DFT results

IrAl (space group P3m1), ε<sub>biaxial</sub> = -3%, strain plane (0001) by r²SCAN -> density of states within about 0.4 eV of the Fermi energy 0.500 states/eV per atom
In<sub>2</sub>GaNAs<sub>2</sub> (space group P3m1), neutral In<sub>Ga</sub> defect, supercell of 24 atoms by r²SCAN -> density of states within about 0.4 eV of the Fermi energy 0.085 states/eV per atom
TiSSe, Br substituting for Se in a sheet, 14.3% Br by GGA-PBE -> density of states within about 0.4 eV of the Fermi energy 0.304 states/eV per atom
Fe<sub>2</sub>AsCl, Te<sub>Cl</sub> defect in a sheet, Te doping level: 25% by GGA-PBE -> density of states within about 0.4 eV of the Fermi energy 0.588 states/eV per atom, spin polarization ratio near the Fermi energy 7.93 %, net spin magnetisation per cell 16.66 μB, highest spin magnetic moment among all atomic sites 2.288 μB
TiPt<sub>2</sub>PdSi<sub>4</sub> (space group Pm), Sb<sub>Si</sub> defect (site 1 of 4), Sb doping level: 25% by r²SCAN -> density of states within about 0.4 eV of the Fermi energy 0.523 states/eV per atom
TlGaSeTe, sheet by r²SCAN -> density of states within about 0.4 eV of the Fermi energy 0.079 states/eV per atom
palladium diselenide (space group Pa-3), Br<sub>Se</sub> defect, site fraction 1/16 by rVV10 -> density of states within about 0.4 eV of the Fermi energy 0.592 states/eV per atom
NiAs-type CrSb (space group P63/mmc) by GGA-PBEsol -> density of states within about 0.4 eV of the Fermi energy 0.587 states/eV per atom, spin polarization ratio near the Fermi energy 34.31 %, highest spin magnetic moment among all atomic sites 2.829 μB; vs experiment: ordered moment = 2.7 μB (B8_1 (NiAs type), for Cr, given as 2S, below Neel point, neutron diffraction)
HfTiW<sub>4</sub> (space group F-43m), Nb<sub>W</sub> defect, Nb doping level: 25% by GGA-PBE -> density of states within about 0.4 eV of the Fermi energy 0.661 states/eV per atom
rhombohedral Sb (space group R-3m), neutral N interstitial, 32-atom cell by GGA-PBE -> density of states within about 0.4 eV of the Fermi energy 0.267 states/eV per atom
TiNbAl<sub>6</sub> (space group C2/m) by TPSS -> density of states within about 0.4 eV of the Fermi energy 0.317 states/eV per atom
FeCo<sub>2</sub>Pt (space group C2/m), Ni<sub>Co</sub> defect, Ni doping level: 8.33% by DFT-LDA -> density of states within about 0.4 eV of the Fermi energy 1.182 states/eV per atom, spin polarization ratio near the Fermi energy -32.78 %, net spin magnetisation per cell 34.95 μB, highest spin magnetic moment among all atomic sites 2.406 μB
TiVO<sub>4</sub> (space group Cmmm) by LAK -> density of states within about 0.4 eV of the Fermi energy 0.308 states/eV per atom, spin polarization ratio near the Fermi energy 99.75 %, highest spin magnetic moment among all atomic sites 1.026 μB
Pt2Ge (space group P31m), neutral Pt vacancy (10-fold site), 27-atom cell by r²SCAN -> density of states within about 0.4 eV of the Fermi energy 0.232 states/eV per atom
VNbO<sub>4</sub> (space group Pmma), neutral v<sub>V</sub> defect, supercell of 24 atoms by GGA-PBE -> density of states within about 0.4 eV of the Fermi energy 0.181 states/eV per atom, spin polarization ratio near the Fermi energy 18.72 %, net spin magnetisation per cell 2.009 μB, highest spin magnetic moment among all atomic sites 0.547 μB
SnSi3Ge4 (space group R3m), neutral Ge vacancy (site 3 of 4), 32-atom cell by DFT-LDA -> density of states within about 0.4 eV of the Fermi energy 0.218 states/eV per atom